Calculated properties

At the r2SCAN level, vacancy-mediated migration of Cd in Al (Fm-3m) (substitutional on the Al site, paired with V_Al) shows a magnetic moment of the cadmium atom in the minimum-energy configuration of 0 μ_B, a ground-state relaxation volume of 2.5 Å^3 and a nearest cadmium-aluminum separation in the lowest-energy state of 2.82 Å.